Simulation summary

Compound; Symmetry; Case; Method; Remark; Result
InAl3B4As8; Cm; -; r2SCAN; -; density of states within about 0.4 eV of the Fermi energy 0.057 states/eV per atom
orthorhombic MgZnRhO4; No. 74; -; PBEsol; -; "density of states within about 0.4 eV of the Fermi energy 0.556 states/eV per atom; spin polarization around the Fermi energy -22.76 %; maximum site-projected spin moment 0.361 Bohr magnetons"
tetragonal Nb3Au2; No. 139; niobium-site silicon (next to 5 Au and 9 Nb), 3.7% Si-doped; HSE06; -; density of states within about 0.4 eV of the Fermi energy 0.477 states/eV per atom
monoclinic FePd6Zn5; No. 12; neutral zinc monovacancy (next to 8 Pd and 4 Zn), periodic cell with 24 atoms; PBEsol; -; "density of states within about 0.4 eV of the Fermi energy 0.427 states/eV per atom; spin polarization around the Fermi energy -44.22 %; M_tot per cell 7.181 Bohr magnetons; maximum site-projected spin moment 3.180 Bohr magnetons"
La4SiAs2Se; P2/m; P substituting for Si, 12.5% P; r²SCAN+SOC; doubtful: the average over energy may be far from the value at the Fermi level itself, and can even change the other way; density of states within about 0.4 eV of the Fermi energy 0.225 states/eV per atom
Hf2GeSb; R3m; Ga substituting for Sb, 1 in 13; HSE06; -; density of states within about 0.4 eV of the Fermi energy 0.425 states/eV per atom
rhombohedral Re3SnS4Te4; No. 160; -; vdW-DF2; -; density of states within about 0.4 eV of the Fermi energy 0.430 states/eV per atom
tetragonal WTiO4; No. 119; oxygen-site fluorine (next to 2 Ti and 1 W), 25% F-doped; LDA; -; density of states within about 0.4 eV of the Fermi energy 0.310 states/eV per atom